Calculated properties

HSEsol gives Tl₃TeBr (C2/m) (+1.5% biaxial strain in the (100) plane) a calculated smallest direct gap of 1.071 eV.

DFT-PBEsol predicts that In₄AlP₂As₃ (R3m) has a lowest optical phonon at the zone centre (negative if imaginary) of 33.16 cm⁻¹, a mean lattice thermal conductivity at 300 K of 18.52 W/(m K), a lattice thermal conductivity across the c axis at 300 K of 20.79 W/(m K) and a mean lattice thermal conductivity at 300 K with a single isotope of each element of 18.56 W/(m K).

PET-OMat-S (machine-learned potential) predicts that Au₂CuAl (Cmmm) has a formation energy of -0.26 eV per atom.

DFT-PBEsol predicts that TaRuAl (I4mm) has a lowest optical phonon at the zone centre (negative if imaginary) of 171.8 cm⁻¹, a resistivity from phonons at 300 K (in the basal plane) of 38.73 μΩ cm, a resistivity from phonons at 300 K (along c) of 26.24 μΩ cm, an electron-phonon coupling constant λ of 0.223 and an electrons' mean free path at 300 K of 7.490 nm.